Computed values

H2* → 2 H* on Co/Si-terminated CoSi(100) / RPBE//rev-vdW-DF2 / activation barrier from the adsorbed reactant: 0.47 eV / energy of the transition state relative to the gas-phase reactant: 0.03 eV
bare copper(111), reaction Mo(NMe2)4 → C8H23MoN4* + H* (by C-H scission; Mo(NMe2)4 = tetrakis(dimethylamido)molybdenum), at a gas pressure of 10 Pa, in a 0.88 nm² simulation cell / transition-state theory on rev-vdW-DF2//r2SCAN+rVV10 (remark: this method missed its lab check on sticking probabilities; crowded by its periodic images; with estimated vibrations) / Arrhenius activation energy of the reaction from the adsorbed state (250 °C): 0.59 eV / log10 of the rate constant of the reaction from the adsorbed state in s⁻¹ (250 °C): 8.1 / log10 of the reverse rate constant in s⁻¹ (250 °C): 10.0 / log10 of the reaction probability per collision (250 °C): -2.8
amorphous phase of InGaZnO4 (270 K/ps quench), O atom (bonded to 2 In and 2 Zn at 1.98 to 2.26 Å), defect-free quenched configuration #2 / LAK on r2SCAN geometries (remark: such values missed their lab check; a learned potential made the glass) / quadrupole coupling C_Q of ¹⁷O: 3.22 MHz
OH-terminated α-cristobalite SiO2(101) bearing 4.9 single Si–OH groups per square nanometer, Cl atom (in Cl2HHfSe; bonded to Hf; one of 2 alike) of the adsorbed product of the step O-HfCl3* + H2Se → O-HfCl2(SeH)* + HCl (earlier: HfCl4 binds at O-H and loses Cl as HCl), areal coverage of 0.61 per square nanometer / r2SCAN ΔSCF on r2SCAN+rVV10 geometries (remark: not checked against measurements; the product may have lower forms) / core-level Cl 2p3/2 binding-energy shift (relative to Cl bonded to Hf in gaseous HfCl4): -1.51 eV / initial-state part of the Cl 2p3/2 shift (relative to Cl bonded to Hf in gaseous HfCl4): -0.84 eV / final-state (screening) part of the Cl 2p3/2 shift (relative to Cl bonded to Hf in gaseous HfCl4): -0.67 eV
copper dialuminide (space group I4/mcm), Ga_Cu, chemical potentials bounded by the elemental phases or spontaneous vacancy formation, competing compounds not considered / PBEsol on r2SCAN geometries (remark: not checked against measurements) / solution energy (Cu-rich, Ga from bulk Ga): 0.69 eV / solution energy (Al-rich, Ga from bulk Ga): 0.17 eV
β-silicon nitride, Ta_i, charge 0, spin 1/2, about S6 symmetry, nucleus: Si with 4 N at 1.73 to 1.74 Å, 5.36 Å from the atom with the most spin, mean of 6 alike / HSE06 (remark: the isotropic part lacks core polarization) / principal ²⁹Si hyperfine value (smallest in size): -0.35 MHz / principal ²⁹Si hyperfine value (middle in size): -0.38 MHz / principal ²⁹Si hyperfine value (largest in size): -0.63 MHz
AlMe3 adsorbed on bare CoSi2(111), ending in a Si-Co-Si trilayer, coverage 0.91 × 10¹⁴ cm⁻², molecular state / vdW-DF2 (remark: not checked against measurements; at best metastable, as a reacted form is lower in r2SCAN+rVV10) / adsorption energy (against half a free Al2Me6 molecule): 0.31 eV
aqueous cleavage of the Si-O bond of Si(CH2SiH3)(OH)2-OSiH3 (a cluster model of a low-k film or a silane's monolayer) by water, extra explicit H2O: 3, medium: pure water, mechanism: associative / ωB97M-V/SMD//B3LYP-D4 (remark: this method missed its lab check) / Gibbs energy barrier at 25 °C (largest rise from the reactants or any minimum reached first): 102.1 kJ/mol / log10 of the Eyring rate per bond in s⁻¹ (25 °C, in pure water): -5.1
oxidative addition Pt(PF3)3(g) + H2(g) → PtH2(PF3)3(g) / transition-state theory with Eckart tunneling on PBE0-D3(BJ)//ωB97X-D3(BJ) (remark: the same calculation in ωB97M-V missed its lab check on rates; part of the path wasn't followed, so the barrier may be higher; may be far slower at low pressure) / log10 of the rate constant in cm³ molecule⁻¹ s⁻¹ (100 °C, high-pressure limit): -14.1 / log10 of the rate constant in cm³ molecule⁻¹ s⁻¹ (200 °C, high-pressure limit): -13.5 / log10 of the rate constant in cm³ molecule⁻¹ s⁻¹ (300 °C, high-pressure limit): -13.1 / log10 of the rate constant in cm³ molecule⁻¹ s⁻¹ (400 °C, high-pressure limit): -12.8
zinc-blende InP (space group F-43m), C on P's site, charge -1, atom: In with 1 C at 2.23 Å and 3 P at 2.61 Å, 2.2 Å from the defect / HSE06 ΔSCF on r2SCAN geometries (remark: such values missed their lab check, which had only other elements; one k-point can split like atoms by about 0.3 eV) / core-level In 3d binding-energy shift (relative to the perfect crystal): -0.49 eV
the gas-phase dissociative ionization e⁻ + Si(SiH3)Cl → Si(SiH3)⁺ + Cl + 2 e⁻ / r2SCAN-D4//ωB97X-D3(BJ) (remark: not checked against measurements) / thermochemical threshold energy at 0 K: 12.16 eV
bare tungsten(110), reaction WCl5 → WCl4* + Cl* at a full inhibitor layer of acetylacetone (enol) (bound by Hacac → C5H7O2* + ½ H2; 2.7 per nm²), 1.48 nm² of surface per supercell / rev-vdW-DF2//r2SCAN+rVV10 (remark: not checked against measurements; the top may be a constrained point on the way into the layer) / transition-state energy (relative to the separated reactants): 0.42 eV
Si2H6* → 2 SiH3* step on Mo(110) bearing an adlayer of 2.7 N(CH3)2/nm², slab area 1.12 × 10⁻¹⁴ cm² per cell / harmonic transition-state theory on RPBE//rev-vdW-DF2 (remark: only an estimate, as no saddle converged; may be too fast, as any rise to the separated fragments isn't counted; a reactant or product has no intact minimum) / log10 of the backward rate constant in s⁻¹ (300 °C, per site at unit coverages): -17.2
NiAl (space group Pm-3m), (100) surface, outer planes as cut: Al/Ni/Al/Ni at depths of 0.0/1.4/2.9/4.3 Å / RPBE//rev-vdW-DF2 (remark: not checked against measurements) / surface energy (at mid-range chemical potentials): 1.97 J/m2
zirconium orthosilicate (space group I4_1/amd), V_Si, most favourable atomic arrangement for each defect charge / DD-r2SCAN (remark: not checked against measurements) / relaxation volume (charge -4, Fermi level at the valence band top): 14.2 Å³ / relaxation volume (charge -4, Fermi level at the conduction band bottom): -3.0 Å³ / slope of the formation energy with tensile biaxial strain in the (001) plane (charge -4, Fermi level at the valence band top): -169 meV/% / slope of the formation energy with tensile strain under uniaxial stress along [100] (charge -4, Fermi level at the valence band top): -80 meV/%
the gas-phase dissociative electron attachment e⁻ + AsMe3 → AsMe2 + CH3⁻ / B2GP-PLYP-D3(BJ)//ωB97X-D3(BJ) (remark: not checked against measurements) / thermochemical threshold energy at 0 K: 2.72 eV
gaseous Si(O)H, name: hydridooxosilicon / ωB97M-V//ωB97X-D3(BJ) / O 2p share of the extra electron's orbital in the relaxed anion: 30 % / Si 3p share of the extra electron's orbital in the relaxed anion: 28 % / Si 3s share of the extra electron's orbital in the relaxed anion: 19 % / H 1s share of the extra electron's orbital in the relaxed anion: 18 % / share of the extra electron's orbital in the relaxed anion that lies outside the free atoms' occupied shells: 5 % / root-mean-square radius of the extra electron's orbital in the relaxed anion: 1.8 Å
SiH4 adsorbed on hydroxylated MgO(111), with 13.1 bridging OH per nm², coverage 1.09 × 10¹⁴ cm⁻², molecular state / rev-vdW-DF2//r2SCAN+rVV10 (remark: not checked against measurements) / adsorption energy (negative if bound): -0.17 eV
aqueous half-reaction [VOCl(OH)(H2O)2] + H2O + H⁺ + e⁻ ⇌ [VCl(OH)2(H2O)3] / r2SCAN-D4/SMD//B3LYP-D4 with 12 explicit outer waters (remark: the method's mean absolute error on like measurements is 0.30 V) / standard reduction potential vs SHE: 0.00 V
Si(111), with one H on each top Si atom, etch step (*Si)3SiH + F2(g) → (*Si)2SiHF + *SiF (F2 breaking the Si-Si back bond), 1.15 nm² cell / RPBE//r2SCAN+rVV10 (remark: not checked against measurements) / reaction energy (from the separated reactants to the product): -5.44 eV
clean TiN(100), ordered monolayer of the phosphonic acid C18H39O3P (R-PO(OH)2 → RPO3* + H2, R = octadecyl), 1-molecule cell, 3.74 molecules/nm² / BEEF-vdW on rev-vdW-DF2 geometries (remark: not checked against measurements) / reaction energy per molecule (from the uncoated surface and the gas, negative if favourable): -3.54 eV / work function of the uncoated surface: 3.15 eV
tetragonal (P42/nmc) ZrO2 co-doped with 3.12 at.% La and 3.12 at.% Nb (cation basis), fully relaxed, single Zr30LaNbO64 SQS / LDA (remark: the same calculation in r2SCAN+rVV10 missed its lab check) / mean static permittivity (at fixed strain): 40.9 / lowest principal static permittivity (at fixed strain): 21.7 / middle principal static permittivity (at fixed strain): 46.4 / highest principal static permittivity (at fixed strain): 54.5
CoAl (space group Pm-3m), free-standing 2.99 nm thick (110) film, 15 atomic layers / PBEsol (remark: not checked against measurements) / excess energy over the bulk crystal (0 K): 0.113 eV/atom / excess energy per nominal surface area (0 K): 2.40 J/m²
Ti(CH3)2* → Ti(CH2)(CH3)* + H* on the Si-terminated C54-TiSi2(111) surface / harmonic transition-state theory on rev-vdW-DF2 (remark: this method missed its lab check on barriers) / log10 of the forward rate constant in s⁻¹ (200 °C): 3.3 / log10 of the forward rate constant in s⁻¹ (300 °C): 4.7 / log10 of the forward rate constant in s⁻¹ (400 °C): 5.7 / log10 of the backward rate constant in s⁻¹ (300 °C, per site at unit coverages): 4.3
tungsten carbide (space group P-6m2), free-standing 1.85 nm thick (0001) film, 13 atomic layers thick, W-terminated top and bottom, current in the [1-100] direction at 300 K / RPBE on rescaled r2SCAN geometries (remark: not checked against measurements) / ballistic conductance per width: 8.12 G₀/nm / ballistic conductance per cross-sectional area: 0.338 ×10¹⁵ S/m² / ratio to the bulk's ballistic conductance per area: 1.23 / ratio to the bulk's conductivity (at the same constant relaxation time): 1.26
unsupported 6-cation-layer (100) slab cleaved from ferroelectric o-HfO2 (Pca21), polar axis c, 1×2 cell, bare, doped with 2 N for O and 1 O vacancy per 51 Å² cell, dopants in the second cation layer / r2SCAN+rVV10 (remark: not checked against measurements; the k-mesh can miss a band edge) / ionisation energy (face near the dopants): 7.48 eV / ionisation energy (far face): 7.24 eV / electron affinity (face near the dopants): 3.60 eV / electron affinity (far face): 3.36 eV / calculated band gap (counting any surface states): 3.88 eV
reaction H2* → 2 H* on Ir(111) precovered with 2.5 (MeCp) per nm², slab area 1.61 × 10⁻¹⁴ cm² per cell / rev-vdW-DF2 (remark: this method missed its lab check on clean surfaces' barriers; the saddle is mainly another motion than the bond's breaking) / activation barrier from the adsorbed reactant: 0.35 eV / reverse activation barrier from the separately adsorbed products: 1.15 eV / energy of the transition state relative to the gas-phase reactant: 0.28 eV
amorphous Al2O3 surface bearing 7.2 OH groups per nm², reaction O-H* + MoO2Cl2 → O-MoO2Cl* + HCl at a full inhibitor layer of (diethylamino)trimethylsilane (bound by SiMe3(NEt2) + H* → SiC3H9* + C4H11N; 2.7 per nm²), less one molecule per cell,, 1.11 nm² of surface per supercell / r2SCAN+rVV10 (remark: one patch of a glass that a learned potential made; the slab has a lower form) / Bader charge of the reacting O atom at the transition state: -1.33 e / Bader charge of the reacting H atom at the transition state: 0.49 e / Bader charge of the reacting Mo atom at the transition state: 2.56 e / Bader charge of the reacting Cl atom at the transition state: -0.53 e
aqueous-phase peracetic acid oxidation of the Si-Ge bond in a SiH(GeH3)2-GeH3 cluster representing SiGe, microsolvated by 3 additional H2O, c(etchant) = 1 mol/L, oxidation in multiple steps / ωB97M-V/SMD//B3LYP-D4 (remark: this method missed its lab check; ωB97M-V's barriers for Ge and SiGe are far above those from measured etch rates) / Gibbs energy barrier at 25 °C (largest rise from the reactants or any minimum reached first): 121.2 kJ/mol / log10 of the Eyring rate per bond in s⁻¹ (25 °C, 1 mol/L of etchant): -8.4 / log10 of the second-order Eyring rate constant per bond in L mol⁻¹ s⁻¹ (25 °C, dilute limit): -8.4
Ru(PF3)5* → Ru(PF3)4* + PF3* on Ru(0001) precovered with 3.8 N atoms/nm², slab area 1.59 × 10⁻¹⁴ cm² per cell / harmonic transition-state theory on r2SCAN+rVV10//rev-vdW-DF2 (remark: the same calculation in rev-vdW-DF2 missed its lab check on clean surfaces' barriers; an adsorbed state may be short-lived; the barrier may be too high, as the path starts above the reactants' lowest state; further bonds break past the saddle) / log10 of the backward rate constant in s⁻¹ (300 °C, per site at unit coverages): -17.3
RuO3(OH)* on mixed Ru/Si-terminated RuSi(110) (CsCl structure) / rev-vdW-DF2 (remark: this method missed its lab check) / formation energy (against Ru(s), H2O(g) and H2(g)): 0.99 eV
amorphous indium zinc oxide with an atomic In:Zn ratio of 1:3, O atom (bonded to 4 Zn; 3.13 Å from the defect) at interstitial H (charge -1; as H on metal; nearest metals Zn at 1.7 Å, Zn at 1.8 Å, In at 2.7 Å, Zn at 2.7 Å and Zn at 2.9 Å) / LAK on r2SCAN geometries (remark: such values missed their lab check; a learned potential made the glass; usually not the lowest form at this charge) / quadrupole coupling C_Q of ¹⁷O: 2.17 MHz